- ordered Mg0.25Zn0.75Se (No. 215), Cu on the Mg site, an ordered alloy: r2SCAN distance from the Cu atom to its nearest neighbour, Se (charge +1) 2.39 Å, displacement of the Cu atom from the lattice site (charge +1) 0.09 Å, distance from the Cu atom to its nearest neighbour, Se (charge 0) 2.42 Å, displacement of the Cu atom from the lattice site (charge 0) 0.01 Å, distance from the Cu atom to its nearest neighbour, Se (charge -1) 2.42 Å, displacement of the Cu atom from the lattice site (charge -1) 0.01 Å